First-principles data

Formula; System; Method; Remark; Result
am-InGaZnO₄; "Ga atom (bonded to 4 O; to 5 O without the defect; 3.81 Å from the defect) at interstitial H (charge +1; as a hydroxyl; nearest metals Ga at 2.3 Å, Zn at 2.6 Å, In at 2.8 Å, In at 2.9 Å and In at 3.0 Å)"; DFT-r2SCAN; "such values missed their lab check; a learned potential made the glass; includes a lasting rearrangement of the glass"; "⁷¹Ga C_Q 25.8 MHz; η (EFG) 0.85"
amorphous ternary oxide containing indium and gallium in a mole ratio of 3 to 1; "Ga atom (bonded to 5 O; 3.52 Å from the defect) at an O vacancy holding one H (charge +1; as H on metal; the missing O was bonded to 3 In and 1 Ga; nearest metals In at 2.0 Å, In at 2.2 Å, In at 2.3 Å, Ga at 2.9 Å and In at 3.7 Å)"; HSE06 on r2SCAN geometries; "such values missed their lab check; a learned potential made the glass"; ⁷¹Ga C_Q 16.9 MHz